First-principles data

Compound  Symmetry  System  Functional  Remark  Ea for diffusion at constant cv [eV]
Ni2Al3  P-3m1, #164  vacancy-mediated migration of manganese, on the Ni sublattice, in a pair with one Ni vacancy  PBEsol on r2SCAN geometries  the same calculation in r2SCAN missed its lab check; the whole cell distorts, so it may depend on the cell's size  2.31
Ru2Al3  I4/mmm, #139  vacancy-mediated migration of tin, on the Al sublattice, in a pair with one Al vacancy  RPBE on r2SCAN geometries  the same calculation in r2SCAN missed its lab check; an upper bound  1.04
ScAl  Pm-3m  V migration by the vacancy mechanism, on Sc's site, paired with a vacancy of Sc  PBEsol on r2SCAN geometries  the same calculation in r2SCAN missed its lab check; the whole cell distorts, so it may depend on the cell's size; an upper bound  1.40
ZrSi2  Cmcm, #63  vacancy-mediated migration of copper, Zr-site substitution with a V_Zr partner, c < a < b setting  RPBE on r2SCAN geometries  the same calculation in r2SCAN missed its lab check  3.14
TiSi2  Cmcm, #63  vacancy-mediated migration of germanium, on the Si site, paired with a V_Si, axes a < c < b  RPBE on r2SCAN geometries  the same calculation in r2SCAN missed its lab check  0.70